DFT results

Calculations on ordered NbS₁.₅Te₀.₅ (P3m1, no. 156) with rSCAN yield a density of states within about 0.2 eV of the Fermi level of 0.912 states/eV per atom.

With PBE, we obtain for the tungsten nitride W₂N (R3̄m, no. 166) a density of states within about 0.2 eV of the Fermi level of 0.570 states/eV per atom and a mean Fermi velocity of 3.893 10⁵ m/s.

Calculations on the zirconium indium nitride Zr₂InN (P6₃/mmc, no. 194) with LDA yield a density of states within about 0.2 eV of the Fermi level of 0.378 states/eV per atom.

With AM05, we obtain for the barium copper oxide Ba₂CuO₃ (Immm, no. 71) a density of states within about 0.2 eV of the Fermi level of 0.117 states/eV per atom.

With AM05, we obtain for Mn2SeTe (P-6m2) (remark: doubtful) a density of states within about 0.2 eV of the Fermi level of 0.228 states/eV per atom.

With PBE, we obtain for Pb2HfSnTe6 (P-3m1) (at 3 GPa) a density of states within about 0.2 eV of the Fermi level of 0.572 states/eV per atom.

With LDA, we obtain for the yttrium ruthenium rhodium silicide YRu₂RhSi₂ (Cmmm, no. 65) (strained +1.12% in shear between [100] and [001]) a density of states within about 0.2 eV of the Fermi level of 0.663 states/eV per atom.

With revPBE, we obtain for δ-NW (P6̄m2, no. 187) a density of states within about 0.2 eV of the Fermi level of 0.509 states/eV per atom and a mean Fermi velocity of 7.129 10⁵ m/s.

With PBEsol, we obtain for the tantalum nitride Ta₄N (Pm3̄m, no. 221) a density of states within about 0.2 eV of the Fermi level of 0.680 states/eV per atom.

Calculations on HfS2 (P63/mmc) with PBE+D3(BJ) (remark: doubtful) yield a density of states within about 0.2 eV of the Fermi level of 0.108 states/eV per atom.

Calculations on alpha′-Ag3In (Pm-3m) with PBEsol yield a density of states within about 0.2 eV of the Fermi level of 0.290 states/eV per atom and a mean Fermi velocity of 12.65 10⁵ m/s.

Calculations on a sheet of VW2S3Se3 (on the lattice of NbW2S3Se3) with PBEsol yield a density of states within about 0.2 eV of the Fermi level of 0.388 states/eV per atom.

With revPBE, we obtain for trigonal BaSi2 (P-3m1) (-4.5% biaxial strain in the (0001) plane, other dimensions held) a density of states within about 0.2 eV of the Fermi level of 0.303 states/eV per atom, a mean Fermi velocity of 5.717 10⁵ m/s, an energy relative to the unstrained cell of 51.05 meV/atom and a mean in-plane stress, positive in tension of -7.759 GPa.

Calculations on PdSeTe (P3m1, no. 156) ((0001)-plane biaxial strain: +3%) with PBE yield a density of states within about 0.2 eV of the Fermi level of 0.451 states/eV per atom.

Calculations on β-Nb2N (P-31m) (-2.4% biaxial strain in the (0001) plane) with revTPSS (remark: doubtful: the k-mesh, or the interpolation on it, may be too coarse) yield a density of states within about 0.2 eV of the Fermi level of 0.358 states/eV per atom.

Calculations on MoOS (Cmmm, no. 65) with PBE yield a density of states within about 0.2 eV of the Fermi level of 0.490 states/eV per atom.